DFT results

formula  case  method  Ni-C bond distance to the departing ligand in the reactant complex [Å]  total Wiberg-Mayer bond order to the leaving ligand  relaxed bond stiffness (inverse compliance) of the bond being cleaved [N/m]  q_Bader(leaving ligand) in the reactant [e]  electronic dissociation energy to frozen fragments [kJ mol⁻¹]
gas-phase reaction Ni(CO)3(NH3) → Ni(CO)2(NH3) + CO  -  PBE0-D3(BJ)  1.779  0.72  247  -0.21  180
gas-phase reaction Ni(C2Me2)(CO)3 → Ni(C2Me2)(CO)2 + CO  C2Me2: 2-butyne  PBE0-D3(BJ)  1.802  0.64  201  -0.17  148